First-principles data

DFT (PBEsol) predicts that orthorhombic Ba₃HfZr₂O₉ (Cmmm, no. 65) (remark: doubtful) has a lattice constant b of 17.73 Å.
mBJ gives tetragonal ordered PbZr₀.₅Ti₀.₅O₃ (P4/mmm, no. 123) (at 9 GPa) a hole mass (harmonic mean over directions) of 0.531 m_e.